Calculated properties

1. ZrC (Fm-3m), in tension along [100], other stresses relaxed: r2SCAN meta-GGA (remark: past the first instability in r2SCAN) transverse strain (perpendicular to the load and to [010], at 25% tensile strain) -2.7 %, transverse strain (perpendicular to the load and to [010], at 27.5% tensile strain) -2.9 %
2. NbAl3 (I4/mmm), D022 structure, in tension along [001], other stresses relaxed: r2SCAN meta-GGA transverse strain (along [100], at 1% tensile strain) -0.1 %, transverse strain (along [100], at 2.5% tensile strain) -0.3 %, transverse strain (along [100], at 5% tensile strain) -0.5 %, transverse strain (along [100], at 7.5% tensile strain) -0.7 %, transverse strain (along [100], at 10% tensile strain) -0.9 %, transverse strain (along [100], at 12.5% tensile strain) -1.0 %
3. ruthenium metal (P63/mmc, #194), ordered alloy with germanium at a site fraction x = 1/16 on the ruthenium sublattice, charge-neutral Ru15Ge cell with P-6m2 symmetry, under [0001] uniaxial tensile stress, remaining stresses zero: r2SCAN meta-GGA (remark: run without spin, though a magnetic state lies lower at the highest stress) transverse strain (perpendicular to the load and to [2-1-10], at 11.2% tensile strain) -2.2 %, transverse strain (perpendicular to the load and to [2-1-10], at 12.5% tensile strain) -2.4 %, transverse strain (perpendicular to the load and to [2-1-10], at 15% tensile strain) -2.9 %
4. molybdenum (Im-3m, #229), ordered alloy with gold at a site fraction x = 1/16 on the molybdenum sublattice, Mo15Au (Pm-3m), neutral cell, [100] uniaxial tension with lateral and shear stresses relaxed: r2SCAN meta-GGA transverse strain (perpendicular to the load and to [010], at 12.5% tensile strain) -3.9 %, transverse strain (perpendicular to the load and to [010], at 15% tensile strain) -4.9 %
5. cubic elemental silver (Fm-3m, #225), stretched along [111], otherwise unconstrained: r2SCAN meta-GGA (remark: past the first instability in r2SCAN) transverse strain (perpendicular to the load and to [1-10], at 22.5% tensile strain) -3.4 %, transverse strain (perpendicular to the load and to [1-10], at 23.8% tensile strain) -3.5 %, transverse strain (perpendicular to the load and to [1-10], at 25% tensile strain) -3.6 %
6. BeSe (F-43m), in tension along [111], other stresses relaxed: r2SCAN meta-GGA transverse strain (perpendicular to the load and to [1-10], at 1% tensile strain) -0.2 %, transverse strain (perpendicular to the load and to [1-10], at 2.5% tensile strain) -0.4 %, transverse strain (perpendicular to the load and to [1-10], at 5% tensile strain) -0.7 %, transverse strain (perpendicular to the load and to [1-10], at 7.5% tensile strain) -1.0 %, transverse strain (perpendicular to the load and to [1-10], at 10% tensile strain) -1.2 %, transverse strain (perpendicular to the load and to [1-10], at 12.5% tensile strain) -1.3 %
7. cubic gallium antimonide (F-43m, #216), constant hydrostatic P = −2 GPa, tension ∥ [100], other σ_ij relaxed, σ and ε referenced to the state under P alone: r2SCAN meta-GGA transverse strain (perpendicular to the load and to [010], at 15% tensile strain) -2.6 %, transverse strain (perpendicular to the load and to [010], at 17.5% tensile strain) -2.8 %, transverse strain (perpendicular to the load and to [010], at 20% tensile strain) -3.0 %, transverse strain (perpendicular to the load and to [010], at 22.5% tensile strain) -3.3 %, transverse strain (perpendicular to the load and to [010], at 25% tensile strain) -3.6 %, transverse strain (perpendicular to the load and to [010], at 27.5% tensile strain) -3.9 %
8. gallium(III) nitride (P63mc, #186), ordered alloy with silicon at a site fraction x = 1/8 on the gallium sublattice, hexagonal wurtzite, P3m1-symmetric Ga7SiN8 cell with no net charge, stretched along [0001], free of lateral and shear stress: r2SCAN meta-GGA transverse strain (along [2-1-10], at 1% tensile strain) -0.2 %, transverse strain (along [2-1-10], at 2.5% tensile strain) -0.6 %, transverse strain (along [2-1-10], at 5% tensile strain) -1.1 %, transverse strain (along [2-1-10], at 7.5% tensile strain) -1.5 %, transverse strain (along [2-1-10], at 10% tensile strain) -1.8 %, transverse strain (along [2-1-10], at 11.9% tensile strain) -2.0 %